Calculated properties

At the WC level, the (110) surface of orthorhombic vanadium dioxide (space group Cmcm) (9.3 Å thin film) shows a work function of 4.17 eV. When VO2 (P21/c) is measured, the work function is 4.81 eV.

According to DFT (PBEsol), a (101̄0)-oriented film of intermetallic Fe₃Sn (thickness of about 9 Å, with substitution of the outermost Sn by Ga) has a work function of 4.77 eV.